r²SCAN shifted to the HSE06 gap predicts that Ba3Ga2N4 (No. 52) has a calculated excess of the optical onset over the energy gap of 0.28 eV, a direct-transition absorption onset at α = 10 × 10⁴ cm⁻¹ of 3.47 eV, a direct absorption coefficient at 589 nm of 0.00 per μm and a limiting efficiency of a 0.5-micrometre-thick solar cell based on the direct absorption spectrum of 5.2 %.

r²SCAN+rVV10 shifted to the HSE06 gap gives RbAgYBr6 (No. 5) a calculated excess of the optical onset over the energy gap of 0.05 eV, a direct-transition absorption onset at α = 10 × 10⁴ cm⁻¹ of 1.29 eV, a direct absorption coefficient at 589 nm of 20 per μm and a limiting efficiency of a 0.5-micrometre-thick solar cell based on the direct absorption spectrum of 23.4 %.

r²SCAN shifted to the HSE06 gap gives Ga2SiS (I-42d) a calculated excess of the optical onset over the energy gap of 0.16 eV, a direct-transition absorption onset at α = 10 × 10⁴ cm⁻¹ of 2.68 eV, a direct absorption coefficient at 589 nm of 0.00 per μm and a limiting efficiency of a 0.5-micrometre-thick solar cell based on the direct absorption spectrum of 15.4 %.

r²SCAN+rVV10 shifted to the HSE06 gap gives CsLiPbS2 (No. 12) a calculated excess of the optical onset over the energy gap of 0.08 eV, a direct-transition absorption onset at α = 10 × 10⁴ cm⁻¹ of 3.46 eV, a direct absorption coefficient at 589 nm of 0.00 per μm and a limiting efficiency of a 0.5-micrometre-thick solar cell based on the direct absorption spectrum of 8.3 %.

r²SCAN shifted to the HSE06 gap gives Cu(O2)(SeO3) (No. 19) a calculated excess of the optical onset over the energy gap of 0.06 eV, a direct-transition absorption onset at α = 10 × 10⁴ cm⁻¹ of 2.48 eV, a direct absorption coefficient at 589 nm of 0.00 per μm and a limiting efficiency of a 0.5-micrometre-thick solar cell based on the direct absorption spectrum of 13.9 %.

r²SCAN+U shifted to the HSE06 gap gives CaNiMoO(PO4)2 (No. 62) a calculated excess of the optical onset over the energy gap of 0.10 eV, a direct-transition absorption onset at α = 10 × 10⁴ cm⁻¹ of 3.91 eV, a direct absorption coefficient at 589 nm of 0.091 per μm and a limiting efficiency of a 0.5-micrometre-thick solar cell based on the direct absorption spectrum of 9.9 %.

r²SCAN shifted to the HSE06 gap gives Ca2MgN2 (P21/c) a calculated excess of the optical onset over the energy gap of 0.27 eV, a direct-transition absorption onset at α = 10 × 10⁴ cm⁻¹ of 3.50 eV, a direct absorption coefficient at 589 nm of 0.00 per μm and a limiting efficiency of a 0.5-micrometre-thick solar cell based on the direct absorption spectrum of 10.1 %.

r²SCAN shifted to the HSE06 gap+SOC predicts that LaBi3Te6 (P21/m) has a calculated excess of the optical onset over the energy gap of 0.14 eV, a direct-transition absorption onset at α = 10 × 10⁴ cm⁻¹ of 1.09 eV, a direct absorption coefficient at 589 nm of 45 per μm and a limiting efficiency of a 0.5-micrometre-thick solar cell based on the direct absorption spectrum of 6.1 %.

r²SCAN+rVV10 shifted to the HSE06 gap gives Tc3Se4Cl (No. 2) a calculated excess of the optical onset over the energy gap of 0.04 eV, a direct-transition absorption onset at α = 10 × 10⁴ cm⁻¹ of 1.48 eV, a direct absorption coefficient at 589 nm of 22 per μm and a limiting efficiency of a 0.5-micrometre-thick solar cell based on the direct absorption spectrum of 31.7 %.

r²SCAN+U+rVV10 shifted to the HSE06 gap gives TlMnAsI6 (No. 149) a calculated excess of the optical onset over the energy gap of 0.21 eV, a direct-transition absorption onset at α = 10 × 10⁴ cm⁻¹ of 2.89 eV, a direct absorption coefficient at 589 nm of 0.00 per μm and a limiting efficiency of a 0.5-micrometre-thick solar cell based on the direct absorption spectrum of 10.5 %.

r²SCAN shifted to the HSE06 gap predicts that CdCr2Se3S (No. 44) has a calculated excess of the optical onset over the energy gap of 0.58 eV, a direct-transition absorption onset at α = 10 × 10⁴ cm⁻¹ of 2.29 eV, a direct absorption coefficient at 589 nm of 3.3 per μm and a limiting efficiency of a 0.5-micrometre-thick solar cell based on the direct absorption spectrum of 16.7 %.

r²SCAN+rVV10 shifted to the HSE06 gap gives Rb2CuCl5 (No. 107) a calculated excess of the optical onset over the energy gap of 0.22 eV, a direct-transition absorption onset at α = 10 × 10⁴ cm⁻¹ of 1.39 eV, a direct absorption coefficient at 589 nm of 32 per μm and a limiting efficiency of a 0.5-micrometre-thick solar cell based on the direct absorption spectrum of 25.8 %.

r²SCAN shifted to the HSE06 gap gives Na2InCrS4 (No. 10) a calculated excess of the optical onset over the energy gap of 0.40 eV, a direct-transition absorption onset at α = 10 × 10⁴ cm⁻¹ of 3.16 eV, a direct absorption coefficient at 589 nm of 0.00 per μm and a limiting efficiency of a 0.5-micrometre-thick solar cell based on the direct absorption spectrum of 5.3 %.

r²SCAN shifted to the HSE06 gap predicts that Li2TiS3 (No. 12) has a calculated excess of the optical onset over the energy gap of 0.34 eV, a direct-transition absorption onset at α = 10 × 10⁴ cm⁻¹ of 2.08 eV, a direct absorption coefficient at 589 nm of 14 per μm and a limiting efficiency of a 0.5-micrometre-thick solar cell based on the direct absorption spectrum of 18.9 %.

r²SCAN+rVV10 shifted to the HSE06 gap gives Rb2Cu2CdCl6 (No. 12) a calculated excess of the optical onset over the energy gap of 0.23 eV, a direct-transition absorption onset at α = 10 × 10⁴ cm⁻¹ of 4.14 eV, a direct absorption coefficient at 589 nm of 0.00 per μm and a limiting efficiency of a 0.5-micrometre-thick solar cell based on the direct absorption spectrum of 5.3 %.

r²SCAN+rVV10 shifted to the HSE06 gap gives AuScSe2 (No. 166) a calculated excess of the optical onset over the energy gap of 0.93 eV, a direct-transition absorption onset at α = 10 × 10⁴ cm⁻¹ of 2.81 eV, a direct absorption coefficient at 589 nm of 0.00 per μm and a limiting efficiency of a 0.5-micrometre-thick solar cell based on the direct absorption spectrum of 7.4 %.

r²SCAN shifted to the HSE06 gap predicts that BaIrO4 (No. 2) has a calculated excess of the optical onset over the energy gap of 0.02 eV, a direct-transition absorption onset at α = 10 × 10⁴ cm⁻¹ of 1.91 eV, a direct absorption coefficient at 589 nm of 5.7 per μm and a limiting efficiency of a 0.5-micrometre-thick solar cell based on the direct absorption spectrum of 26.1 %.

r²SCAN+rVV10 shifted to the HSE06 gap gives K2Hg3Te2 (No. 12) a calculated excess of the optical onset over the energy gap of 0.19 eV, a direct-transition absorption onset at α = 10 × 10⁴ cm⁻¹ of 1.43 eV, a direct absorption coefficient at 589 nm of 20 per μm and a limiting efficiency of a 0.5-micrometre-thick solar cell based on the direct absorption spectrum of 15.0 %.

r²SCAN shifted to the HSE06 gap+SOC predicts that Cs2TlBiO4 (No. 82) has a calculated excess of the optical onset over the energy gap of 0.44 eV, a direct-transition absorption onset at α = 10 × 10⁴ cm⁻¹ of 2.02 eV, a direct absorption coefficient at 589 nm of 17 per μm and a limiting efficiency of a 0.5-micrometre-thick solar cell based on the direct absorption spectrum of 17.5 %.

r²SCAN+rVV10 shifted to the HSE06 gap predicts that Rb3LiU3Se8 (No. 166) has a calculated excess of the optical onset over the energy gap of 0.04 eV, a direct-transition absorption onset at α = 10 × 10⁴ cm⁻¹ of 2.32 eV, a direct absorption coefficient at 589 nm of 0.00 per μm and a limiting efficiency of a 0.5-micrometre-thick solar cell based on the direct absorption spectrum of 16.6 %.

r²SCAN+rVV10 shifted to the HSE06 gap predicts that NaBa4P3O (I4/mcm) has a calculated excess of the optical onset over the energy gap of 0.32 eV, a direct-transition absorption onset at α = 10 × 10⁴ cm⁻¹ of 2.67 eV, a direct absorption coefficient at 589 nm of 6.6 per μm and a limiting efficiency of a 0.5-micrometre-thick solar cell based on the direct absorption spectrum of 21.1 %.

r²SCAN+rVV10 shifted to the HSE06 gap gives Rb2NaInAs2 (No. 72) a calculated excess of the optical onset over the energy gap of 0.19 eV, a direct-transition absorption onset at α = 10 × 10⁴ cm⁻¹ of 2.27 eV, a direct absorption coefficient at 589 nm of 5.9 per μm and a limiting efficiency of a 0.5-micrometre-thick solar cell based on the direct absorption spectrum of 27.6 %.

r²SCAN+U shifted to the HSE06 gap predicts that Rb3CeY2O6 (C2/m) has a calculated excess of the optical onset over the energy gap of 0.42 eV, a direct-transition absorption onset at α = 10 × 10⁴ cm⁻¹ of 6.03 eV, a direct absorption coefficient at 589 nm of 0.00 per μm and a limiting efficiency of a 0.5-micrometre-thick solar cell based on the direct absorption spectrum of 7.5 %.

r²SCAN+rVV10 shifted to the HSE06 gap gives K3Sc2SbTe6 (No. 12) a calculated excess of the optical onset over the energy gap of 0.16 eV, a direct-transition absorption onset at α = 10 × 10⁴ cm⁻¹ of 2.30 eV, a direct absorption coefficient at 589 nm of 0.00 per μm and a limiting efficiency of a 0.5-micrometre-thick solar cell based on the direct absorption spectrum of 15.3 %.